Mn solute at the fcc Cu Σ3 (112)[1-10] STGB, Cu-site substitution, solute areal density 6.39 nm⁻²
functional: PBEsol + Landauer transport
remark: the same calculation in r2SCAN missed its lab check on pure metals' clean boundaries; what a magnetic solute adds depends strongly on the functional; may not be converged
specific resistance of one spin channel alone (spin up): 0.333 fΩ m²
specific resistance of one spin channel alone (spin down): 1.17 fΩ m²